DFT results

Task: estimate the GGA-PBE result for the CsCl-type CoSi(1 1 0) surface (5.9 Å thick).
Answer: surface energy σ 0.95 J/m^2

Task: estimate the GGA-PBEsol result for the monoclinic KO₃Cl(0 1 0) surface (space group P2₁/m, No. 11) (5.6 Å thick).
Answer: surface energy σ 0.17 J/m^2

Q: What does MACE-MPA-0 (machine-learned potential) give for the (110) surface of Ni2Si (space group Fm-3m) (9.4 Å film)?
A: The surface energy σ is 1.60 J/m^2.

Task: estimate the RPBE result for the (110) surface of ZrS (space group P4/nmm) (7.7 Å film) (remark: doubtful: it includes the strain energy of another functional's geometry).
Answer: surface energy σ 0.51 J/m^2

Q: What does GGA-PBEsol give for the Li₂AuGa(1 1 0) surface (space group F4̄3m, No. 216) (6.5 Å thick)?
A: The surface energy σ is 0.96 J/m^2.

Q: What does GGA-PBE give for the Nb₂WRuN₃(1 0 0) surface (space group Imm2, No. 44) (10.5 Å thick) (remark: doubtful: it includes the strain energy of another functional's geometry)?
A: The surface energy σ is 1.29 J/m^2.

Q: What does GGA-PBE give for the ZrPtSn(1 1 0) surface (space group F4̄3m, No. 216) (6.8 Å thick)?
A: The surface energy σ is 1.72 J/m^2.

Q: What does GGA-PBE give for the Nb₂AlC MAX phase(101̄0) surface (space group P6₃/mmc, No. 194) (13.5 Å thick)?
A: The surface energy σ is 2.81 J/m^2.